Relaxed structures from a DFT study of Mn on C's site in C (Fd-3m)

They can include metastable forms, forms that only their symmetry keeps from distorting, and reference structures, such as a clean host or a free molecule. Many lattices were held, and may come from another functional. Learned potentials proposed many of the starting structures, and made any amorphous part.

A supercell with the defect (215 C and 1 Mn atoms, charge -1), relaxed in r2SCAN:
216
Lattice="0 0 10.6793 0 -10.6793 0 10.6793 0 0" pbc="T T T"
C 4.123 -6.793 0.327
C 2.107 -4.777 0.328
C 0.442 -10.237 0.444
C 4.006 -10.237 0.444
C 7.571 -10.241 0.445
C 2.226 -8.46 0.446
C 5.811 -8.48 0.446
C 9.342 -8.458 0.444
C 0.44 -6.674 0.446
C 7.567 -6.676 0.444
C 5.79 -4.896 0.446
C 9.343 -4.894 0.444
C 0.419 -3.089 0.446
C 4.004 -3.11 0.446
C 7.567 -3.112 0.444
C 2.224 -1.333 0.444
C 5.788 -1.333 0.444
C 9.338 -1.329 0.445
C 6.688 -9.358 1.332
C 10.221 -9.358 1.338
C 3.115 -9.345 1.335
C 1.305 -7.594 1.35
C 4.925 -7.595 1.319
C 8.454 -7.566 1.335
Mn 3.115 -5.785 1.334
C 6.676 -5.785 1.335
C 10.233 -5.785 1.335
C 1.304 -3.974 1.32
C 4.924 -3.975 1.35
C 8.454 -4.003 1.335
C 3.115 -2.224 1.335
C 6.688 -2.212 1.337
C 10.221 -2.211 1.332
C 1.334 -0.445 1.335
C 4.896 -0.445 1.335
C 8.454 -0.445 1.335
C 2.224 -10.236 2.226
C 5.788 -10.237 2.225
C 9.339 -10.241 2.225
C 0.42 -8.48 2.223
C 4.004 -8.46 2.223
C 7.567 -8.458 2.225
C 5.79 -6.674 2.223
C 9.343 -6.676 2.226
C 0.44 -4.896 2.224
C 7.567 -4.894 2.226
C 2.226 -3.11 2.224
C 5.81 -3.09 2.223
C 9.342 -3.112 2.225
C 0.442 -1.333 2.225
C 4.006 -1.333 2.226
C 7.571 -1.329 2.225
C 2.108 -6.791 2.342
C 4.121 -4.777 2.342
C 1.33 -9.354 3.12
C 4.894 -9.346 3.114
C 8.453 -9.346 3.116
C 3.1 -7.594 3.145
C 6.676 -7.564 3.114
C 10.225 -7.57 3.12
C 1.304 -5.8 3.145
C 4.924 -5.77 3.145
C 8.454 -5.785 3.116
C 3.13 -3.974 3.145
C 6.684 -4 3.12
C 10.233 -4.005 3.114
C 1.336 -2.223 3.114
C 4.9 -2.215 3.12
C 8.456 -2.223 3.116
C 3.115 -0.445 3.116
C 6.677 -0.444 3.116
C 10.232 -0.446 3.116
C 0.442 -10.239 4.007
C 4.005 -10.237 4.008
C 7.564 -10.234 4.005
C 2.226 -8.48 4.03
C 5.784 -8.454 4.004
C 9.34 -8.457 4.007
C 0.419 -6.673 4.03
C 4.004 -6.674 4.01
C 7.567 -6.675 4.008
C 2.226 -4.896 4.01
C 5.81 -4.896 4.03
C 9.342 -4.895 4.008
C 0.446 -3.116 4.004
C 4.003 -3.089 4.03
C 7.569 -3.112 4.007
C 2.225 -1.333 4.008
C 5.787 -1.331 4.007
C 9.345 -1.336 4.005
C 3.112 -9.358 4.908
C 6.674 -9.344 4.894
C 10.233 -9.346 4.896
C 1.33 -7.57 4.904
C 4.894 -7.564 4.896
C 8.453 -7.566 4.897
C 3.115 -5.785 4.896
C 6.688 -5.782 4.908
C 10.221 -5.787 4.908
C 1.336 -4.005 4.896
C 4.9 -4 4.904
C 8.456 -4.003 4.897
C 3.117 -2.211 4.908
C 6.676 -2.223 4.896
C 10.235 -2.225 4.894
C 1.333 -0.446 4.897
C 4.896 -0.444 4.897
C 8.454 -0.445 4.895
C 2.225 -10.241 5.791
C 5.785 -10.234 5.784
C 9.344 -10.235 5.785
C 0.442 -8.457 5.789
C 4.005 -8.458 5.787
C 7.564 -8.455 5.784
C 2.224 -6.676 5.786
C 5.788 -6.675 5.787
C 9.338 -6.674 5.791
C 0.442 -4.895 5.787
C 4.006 -4.894 5.786
C 7.571 -4.895 5.791
C 2.225 -3.112 5.787
C 5.787 -3.112 5.789
C 9.345 -3.114 5.784
C 0.444 -1.336 5.784
C 4.005 -1.329 5.791
C 7.565 -1.335 5.785
C 1.333 -9.347 6.676
C 4.896 -9.347 6.673
C 8.454 -9.345 6.675
C 3.115 -7.566 6.675
C 6.677 -7.566 6.673
C 10.232 -7.566 6.676
C 1.334 -5.785 6.675
C 4.896 -5.785 6.675
C 8.454 -5.785 6.675
C 3.115 -4.003 6.675
C 6.677 -4.003 6.676
C 10.232 -4.003 6.673
C 1.333 -2.223 6.673
C 4.896 -2.223 6.676
C 8.454 -2.224 6.675
C 3.115 -0.445 6.675
C 6.675 -0.445 6.675
C 10.234 -0.445 6.675
C 0.444 -10.234 7.565
C 4.005 -10.241 7.558
C 7.565 -10.235 7.564
C 2.225 -8.458 7.562
C 5.788 -8.457 7.56
C 9.345 -8.455 7.565
C 0.442 -6.675 7.562
C 4.006 -6.676 7.562
C 7.571 -6.674 7.558
C 2.224 -4.894 7.562
C 5.788 -4.895 7.562
C 9.339 -4.895 7.558
C 0.442 -3.112 7.56
C 4.005 -3.112 7.562
C 7.564 -3.114 7.565
C 2.225 -1.329 7.558
C 5.785 -1.336 7.565
C 9.344 -1.335 7.564
C 3.118 -9.358 8.441
C 4.9 -7.57 8.445
C 6.688 -5.788 8.441
C 10.221 -5.782 8.441
C 1.33 -4 8.445
C 3.112 -2.212 8.441
C 6.676 -9.346 8.453
C 10.235 -9.344 8.455
C 1.336 -7.564 8.453
C 8.456 -7.566 8.452
C 3.115 -5.785 8.453
C 4.894 -4.005 8.453
C 8.453 -4.003 8.452
C 6.674 -2.225 8.455
C 10.233 -2.223 8.453
C 1.333 -0.444 8.452
C 4.896 -0.446 8.452
C 8.454 -0.445 8.454
C 2.225 -10.237 9.341
C 5.787 -10.239 9.342
C 9.345 -10.234 9.344
C 0.446 -8.454 9.345
C 4.003 -8.48 9.319
C 7.569 -8.457 9.342
C 2.226 -6.674 9.339
C 5.811 -6.673 9.318
C 9.342 -6.675 9.341
C 0.42 -4.896 9.319
C 4.004 -4.896 9.339
C 7.567 -4.895 9.341
C 2.226 -3.089 9.319
C 5.784 -3.116 9.345
C 9.34 -3.112 9.342
C 0.442 -1.331 9.342
C 4.005 -1.333 9.341
C 7.564 -1.336 9.344
C 4.9 -9.354 10.229
C 1.336 -9.346 10.235
C 8.456 -9.347 10.233
C 3.131 -7.595 10.204
C 6.684 -7.57 10.229
C 10.233 -7.564 10.235
C 1.305 -5.77 10.205
C 4.925 -5.801 10.204
C 8.454 -5.785 10.233
C 3.1 -3.975 10.205
C 6.676 -4.005 10.235
C 10.225 -4 10.229
C 1.33 -2.215 10.229
C 4.894 -2.223 10.235
C 8.453 -2.223 10.233
C 3.115 -0.445 10.233
C 6.677 -0.446 10.233
C 10.232 -0.444 10.233
